DFT results

[rev-vdW-DF2] Al/Sc-terminated Al₃Sc(111) with adsorbed Al(CH₃)₃Br (remark: an adsorbate has partly split): closest Br(ads)–Sc(surf) contact = 2.77 Å, closest Br(ads)–Al(surf) contact = 2.78 Å, closest C(ads)–Sc(surf) contact = 2.79 Å, length of the Al–Br bond in the adsorbed state = 2.88 Å, r_max(Al–C), adsorbate-internal bonds = 2.01 Å
[r²SCAN+rVV10] hydroxylated m-ZrO₂(-111) (4.5 bridging OH nm⁻²), reaction O-H* + O-Zr(C5H5)(NMe2)2* → (O)2Zr(C5H5)(NMe2)* + HNMe2 (later ligand exchange; following O-H* + ZrCp(NMe2)3 → O-Zr(C5H5)(NMe2)2* + HNMe2; the grafted Zr is bonded to two O of the surface), in-plane supercell area 1.33 nm² (remark: may be largely strain): change in zero-point energy on reaction to the separated products = -0.05 eV
[ωB97M-V//ωB97X-D3(BJ)] the gas-phase dissociation TiBr⁺ → Ti⁺ + Br (remark: not checked against measurements; unsure, as CCSD(T) disagrees; includes a large, rough spin-orbit shift): E_diss at 0 K = 3.31 eV
[RPBE + transition-state theory with r²SCAN vibrations] Co vacancy on Si-terminated fluorite CoSi2(111), without reconstruction, thermodynamically most stable termination (remark: the same calculation in r2SCAN missed its lab check on pure metals' adatoms; the vibrations may not be converged with the k-points; the saddle point is unconfirmed; the vibrations' electronic state is unsure; this ideal face wouldn't be stable in equilibrium): log10 of the single-defect diffusivity in cm² s⁻¹ at 300 °C = -13.3
[r²SCAN+rVV10] 2H-MoS2 in P63/mmc, interstitial Cl: nearest-neighbour Cl–S distance, charge state +1 = 1.91 Å, nearest-neighbour Cl–S distance, charge state -1 = 2.61 Å
[TASK on r²SCAN geometries] ZnO in the P63mc structure containing 5.9×10²⁰ gallium impurities per cubic centimeter on 1.39% of the zinc lattice positions, periodic charge-neutral doping, pristine r2SCAN lattice constants, SOC not included (remark: the same calculation in HSE06 missed its lab check): theoretical doping-induced band gap change between the host-like band edges = -0.048 eV
[PBEsol on r²SCAN geometries] sp²-bonded amorphous BN with a single Zn interstitial, Fermi level in the centre of the gap (remark: not checked against measurements; the glass is a bond-switching model; no lower charge was tried): energetically favoured charge state = 0.00 e
[rev-vdW-DF2] adsorbed cyclo-C(CH₂CH)CH(O)CHCHCHCH on the (10-11) surface of ruthenium: Bader charge on the adsorbate (net) = -1.24 e, adsorbate-induced work function change, one adsorbate per 0.93 nm² = -1.01 eV, harmonic ν_max of the adsorbate = 3078 1/cm
[scalar-relativistic ωB97M-V] single gas-phase pair of neutral Ca and Xe atoms, lowest-energy state found, with respect to the isolated atoms (remark: not checked against measurements): pair potential V(r) at r = 0.6 Å = 1056.4 eV, pair potential V(r) at r = 0.7 Å = 637.7 eV, pair potential V(r) at r = 0.8 Å = 413.0 eV, pair potential V(r) at r = 0.9 Å = 281.5 eV, pair potential V(r) at r = 1 Å = 196.9 eV, pair potential V(r) at r = 1.1 Å = 138.3 eV
[r2SCAN] Si, complex formed by an oxygen interstitial defect and a nitrogen interstitial defect (Oᵢ–Nᵢ), charge -1, Cs symmetry, atom: the defect's O, with 2 Si as neighbours: single-atom spring constant k_max along the stiffest direction with all other atoms clamped = 49.2 eV/Å², self-force constant along the middle principal axis with the rest of the lattice frozen = 7.52 eV/Å², smallest eigenvalue of the on-site force-constant matrix with all other atoms held fixed = 2.62 eV/Å²
[ωB97M-V/SMD//B3LYP-D4] silicon–chlorine bond cleavage in SiH₃-Cl by HF under aqueous conditions, 3 additional explicit water molecules, 1 M etchant, associative mechanism (remark: this method missed its lab check; rough, as its top isn't a saddle): ΔG‡(25 °C, largest rise from reactants or any earlier minimum) = 36.1 kJ mol⁻¹, log10 of the Eyring rate constant per bond (s⁻¹) at 25 °C and 1 M etchant = 6.5, log_10 of the per-bond second-order Eyring rate constant (M⁻¹ s⁻¹) at 25 °C in the dilute limit = 6.5
[HSE06 (relaxed in HSE06) + transition-state theory with r²SCAN prefactors] interstitial H in a non-crystalline In-Ga-Zn mixed oxide (In:Ga:Zn = 1:2:1 by moles of metal), sample average (remark: a learned potential made the glass; the activation energy is too high, to judge by measurements): base-10 logarithm of the defect diffusivity in cm²/s at 100 °C in the +1 charge state = -19.0, base-10 logarithm of the defect diffusivity in cm²/s at 200 °C in the +1 charge state = -15.3, base-10 logarithm of the defect diffusivity in cm²/s at 300 °C in the +1 charge state = -12.9, base-10 logarithm of the defect diffusivity in cm²/s at 400 °C in the +1 charge state = -11.1
[r²SCAN+rVV10] benzotriazole adsorbed on α-quartz SiO2(0001) with 9.7 geminal silanols per nm², coverage 0.70 per nm², intact: Bader charge on the adsorbate (net, positive for electron loss) = 0.08 e, adsorption-induced change in vacuum level, ΔE_vac = -0.77 eV
[transition-state theory on optB88-vdW//r²SCAN+rVV10] bare Mo(110) surface, reaction MoCl5 → MoCl4* + Cl* at a full inhibitor layer of acetone (bound by acetone → C3H5O* + ½ H2; 4.6 per nm²), less one molecule per cell,, 1.54 nm² supercell, gas pressure 10 Pa (remark: not checked against measurements; from a constrained structure, not a true saddle; other bonds change too; the inhibitors move aside, over an unknown barrier; with estimated vibrations): Arrhenius activation energy for reaction from the adsorbed state (400 °C) = 1.11 eV, log10 of the rate constant from the adsorbed state in s⁻¹ at 400 °C = 4.9, log10 of the rate constant of the reverse reaction in s⁻¹ at 400 °C = 8.7, log10 of the forward rate per site in s⁻¹ at 400 °C, ignoring the reverse reaction = 4.0
[HSE06] wurtzite GaN in P63mc, Al on Ga's site next to interstitial N, charge 0, spin 1/2, about C1 symmetry, nucleus: Ga with 4 N at 1.91 to 1.96 Å, 4.42 Å from the atom with the most spin (remark: the isotropic part lacks core polarization): smallest-magnitude principal value of the ⁶⁹Ga hyperfine tensor = 10.9 MHz, middle principal value of A(⁶⁹Ga) by magnitude = 10.9 MHz, gallium-69 hyperfine parameter along the principal axis of strongest coupling = 14.9 MHz
[PBE0-D3(BJ)/SMD//B3LYP-D4] Si–O bond scission in Si(OSiH₃)(OH)₂-OSiH₃, a molecular model of SiO₂, via acidic hydrolysis with H₃O⁺ in water, 3 extra explicit H2O, [etchant] = 1 M, second alternative to the lowest path found, associative (remark: this method missed its lab check; probably too high, as the hydronium must stay beside the bond): ΔG‡(25 °C, largest rise from reactants or any earlier minimum) = 96.4 kJ mol⁻¹
[r²SCAN+rVV10] one Zr atom on substrate-free monolayer 1H-MoS₂ with one vacant Mo site (remark: not checked against measurements; the atom falls into the opening, which then holds it; leaving the opening costs more): through-sheet diffusion barrier from where the atom lands = 0.00 eV
[r²SCAN with HSE06 band edges] rutile (TiO₂), carbon replacing oxygen (CO) (remark: a charge may not be stable; such peaks were too low in GaN): luminescence band maximum for radiative capture of a hole by the defect with charge -2 = 1.47 eV
[r2SCAN] amorphous gallium zinc oxide with an atomic Ga:Zn ratio of 5:1, O atom (bonded to 3 Ga at 1.81 to 1.95 Å), defect-free, melt-quenched sample 2 (remark: such values missed their lab check; a learned potential made the glass): ¹⁷O QCC (C_Q) = 4.10 MHz, quadrupole asymmetry parameter η = 0.75
[LAK on r²SCAN geometries] amorphous InGaZnO4, O atom (bonded to 3 In at 2.08 to 2.14 Å), defect-free, quenched sample 4 (remark: such values missed their lab check; a learned potential made the glass): ¹⁷O QCC (C_Q) = 4.15 MHz
[r²SCAN+rVV10//rev-vdW-DF2] dissociation of adsorbed CH₃OH into adsorbed CH₂OH and H on Ni(111) (remark: not checked against measurements): surface reaction energy ΔE, each adsorbate in its own cell = 0.02 eV
[r²SCAN-D4//ωB97X-D3(BJ)] gas-phase dissociative ionization e⁻ + Hf(NMe2)2(OH)2 → Hf(NMe2)2(OH) + OH⁺ + 2 e⁻ (remark: not checked against measurements): 0 K thermochemical threshold energy = 18.54 eV
[HSE06 on r²SCAN geometries] amorphous In-Zn oxide (In:Zn = 1:1), Zn atom (bonded to 5 O; to 4 O without the defect; 2.78 Å from the defect) at interstitial H (charge +1; as a hydroxyl; nearest metals In at 2.5 Å, In at 2.7 Å, In at 2.7 Å, Zn at 2.8 Å and Zn at 2.9 Å) (remark: such values missed their lab check; a learned potential made the glass; includes a lasting rearrangement of the glass): ⁶⁷Zn C_Q = 22.3 MHz
[HSE06-D3(BJ)//r²SCAN+rVV10 with a ωB97M-V cluster correction] Ge(001)-(2×1):H surface, apart from the reacting sites, reaction Ge2H6(g) → GeH3* + GeH3* (dissociative adsorption; GeH3 goes to the Ge atom and GeH3 to the Si atom) at the two atoms of one dimer (bare Ge and bare Si), in-plane supercell area 2.56 nm² (remark: r2SCAN+rVV10 missed its lab check on barriers): activation energy with respect to the adsorbed reactant = 1.02 eV, transition-state energy relative to the separated reactants = 0.30 eV, energetic span δE, max(Ej − Ei) with state j after state i = 1.02 eV